C$_{2}$H$_{5}$-precovered Mo(110) (3.6 C$_{2}$H$_{5}$ per nm²) with adsorbed MoO$_{2}$Cl$_{2}$, slab area 1.12 × 10⁻¹⁴ cm² per cell | optB88-vdW//rev-vdW-DF2 (remark: the same calculation in rev-vdW-DF2 missed its lab check on clean surfaces; the layer rearranges into a higher form than its reference, and a lower one may exist; it may split as it lands) | ΔΔE_ads vs. clean surface (positive = weaker binding): 0.21 eV